Calculated properties

vdW-DF-C09 predicts that the (010) facet of CrMo₄W₄ in #69 (film 9.3 angstroms in thickness) (remark: doubtful: it includes the strain energy of another functional's geometry) has a surface energy of 3.85 J/m².

PBEsol+SOC gives the (110) facet of MgRh₂Ta in #123 (film 4.3 angstroms in thickness) a surface energy of 1.94 J/m².

HISS gives the (110) facet of AlCoNiTa in #216 (film 8.3 angstroms in thickness) (remark: doubtful: it includes the strain energy of another functional's geometry) a surface energy of 2.20 J/m².

PET-MAD-S 1.6 (machine-learned potential) predicts that the (101) facet of AgPdSn₄ in #123 (film 3.8 angstroms in thickness) has a surface energy of 0.50 J/m².

PBEsol gives the (010) surface of MgLa2ZrO6 in P21/c (5.8 Å film) a surface energy of 1.14 J/m².

HSEsol gives the (001) surface of Ag2PO4 in Fddd (11.8 Å film) (remark: doubtful: it includes the strain energy of another functional's geometry) a surface energy of 0.75 J/m².

EAM (force field) gives the (100) facet of AgCu₂Mg in #139 (film 7.7 angstroms in thickness) a surface energy of 0.91 J/m².

PBEsol gives the (010) facet of Au₂Ge₄Y₃ in #12 (film 6.6 angstroms in thickness) a surface energy of 1.18 J/m².

WC gives the (100) facet of IrRu₃ in #59 (film 6.4 angstroms in thickness) (remark: doubtful: it includes the strain energy of another functional's geometry) a surface energy of 2.92 J/m².

HSE06 predicts that the (001) facet of BiCa₂F in #14 (film 13.8 angstroms in thickness) has a surface energy of 0.39 J/m².

r2SCAN gives the (100) facet of Ca₂MgPt₂ in #71 (film 4.3 angstroms in thickness) a surface energy of 0.95 J/m².

r2SCAN+SOC gives the (100) facet of BiNb₅ in #65 (film 6.9 angstroms in thickness) (remark: doubtful: it includes the strain energy of another functional's geometry) a surface energy of 1.85 J/m².

r2SCAN predicts that the (112̄0) facet of MoNbTi in #156 (film 8.9 angstroms in thickness) has a surface energy of 2.33 J/m².

r2SCAN gives the (100) facet of Ge₂PtZr₂ in #127 (film 13.1 angstroms in thickness) a surface energy of 1.65 J/m².

SevenNet-0 (machine-learned potential) predicts that the (001) facet of BaLa₂O₆Sn in #14 (film 13.1 angstroms in thickness) has a surface energy of 1.00 J/m².

r2SCAN gives the (001) surface of NbRuP in Pnma (14.3 Å film) a surface energy of 2.74 J/m².